Formula & Space group & System & Method & Calculated E_gap [eV] & lab value \\
\hline
La4Pt4SbP3 & Imm2 & on the lattice of La4Pt4SbAs3 & r²SCAN-L & 0.00 & - \\
NaLuTe₂ & R3̄m & - & MS0 & 1.56 & - \\
AlGeP & P3m1 & fixed AlSiP cell & LAK & 1.26 & - \\
Cs4K2Rb2SeS3 & Fmm2 & - & HISS & 3.16 & - \\
CdP₂ & I4₁22 & - & HSE06 & 1.39 & CdP2 (phase not stated): band gap 1.93 eV (approximate) \\
AgGaTe2O8 & C2/m & on the lattice of AgInTe2O8 & r²SCAN50 & 5.60 & - \\
MoNiGa & I4mm & fixed TaNiGa cell & HSE06 & 0.00 & - \\
GaAl4P5 & I-4 & - & PBEsol+SOC & 1.45 & - \\
ZnCdAt4 & P2/m & - & SOGGA11 & 2.13 & - \\
LuSi2TaO8 & I-4 & - & PBE0 & 5.83 & - \\
InBSb₂ & P4̄m2 & +1.6% axial strain in the [001] direction & HSE06 & 0.00 & - \\
rhombohedral perovskite LaCoO₃ & - & - & MS-PBEl & 0.70 & band gap 0.8 eV (perovskite, approximate value) \\
ordered BaZn₀.₅Cd₁.₅O₃ & C2 & - & LDA & 0.50 & - \\
Hf₄InGeN₂ & P6̄m2 & - & HSEsol & 0.00 & - \\
Al₇P₂As₃Sb₂ & R3m & (101̄0) in-plane biaxial strain of +3% & PBEsol+D3(BJ) & 0.00 & - \\
ordered Cs₀.₅Rb₁.₅SbF₅ & Amm2 & - & GW (G0W0 from r²SCAN) & 7.92 & - \\
Ga2At3 & I41/amd & - & HSE06 & 0.00 & - \\
ScZnRhO₄ & Imma & +1.5% biaxial strain parallel to (100), zero out-of-plane strain & GW (G0W0 from PBE) & 1.74 & - \\
CdSnPAs & I212121 & - & HSE06 & 0.70 & - \\
Nb₂Ni₃Co & R3̄m & pressurized to 10 GPa & HSE06 & 0.00 & - \\
ZrPtSSe3 & P3m1 & - & HISS+SOC & 0.74 & - \\
Nb₆CN₅ & P3̄m1 & - & vdW-DF-cx & 0.00 & - \\
Nb₆Mo₅W & Imm2 & - & HSE06 & 0.00 & - \\
ordered Mg₀.₅Hg₀.₅S & R3̄m & (0001) in-plane biaxial strain of +1% & SCAN+rVV10 & 1.95 & - \\
Y₂C₃N₆ & C2/m & - & SCAN & 2.79 & - \\
TiPtCu₂ & P4/mmm & - & BLYP & 0.00 & - \\
Pb3HgSTe3 & Pm & - & r²SCAN-L & 0.80 & - \\
ordered Ti₁.₅Zr₁.₅MoC₄ & P3m1 & - & HSE06 & 0.00 & - \\
Mg6La4CuAg & Fmm2 & - & HSE03 & 0.00 & - \\
Ga2AsSb & P-4m2 & +0.75% biaxial strain in the (001) plane & HSE06 & 0.77 & unstrained GaAs0.5Sb0.5 (alloy, F-43m): band gap 0.81 eV \\
θ-MnN & - & +3% strain along the [110] axis, no transverse cell relaxation & r²SCAN+rVV10 & 0.00 & - \\
CaPtAs₂O₈ & C2/m & - & LMBJ & 2.77 & - \\